Calculated properties

Within r²SCAN+rVV10, Sr₂La₄Bi₃O₂ (I4/mmm) (remark: metallic, and in good metals electrons carry most of the heat) is found to have a K/μ of 1.85, a compressional wave velocity of 3.74 km s⁻¹, a transverse sound velocity of 2.09 km s⁻¹, an average sound speed v_avg of 2.33 km s⁻¹, a Debye temp. of 224 K and a theoretical minimum κL of 0.46 W m⁻¹ K⁻¹.
Within DFT (r2SCAN), Ga2Al2GeO8 (C2/m) is found to have an effective hole mass along a direction tilted 13° from the normal to the a–b plane of 2.9 m0, a hole mass along the b-axis of 4.2 m0 and a hole effective mass mh* at 13° from [100] of 11 m0.
CaVTeO₆ (P3̄1c) was studied in DFT (r2SCAN), where its effective mass of electrons equals 5.10 m0.
Cs₂Cu₃CoF₁₀ (P1̄) was studied in r²SCAN+U, where its effective mass of electrons equals 6.30 m0.